DFT results

With RPBE, we obtain for CoSi2 [Fm-3m, no. 225] (fluorite-type structure, in shear on (110) along [001], other stresses relaxed) (remark: not checked against measurements; in r2SCAN an instability sets in before the peak) an engineering shear strain γ_m corresponding to the stress maximum of 33.6 %.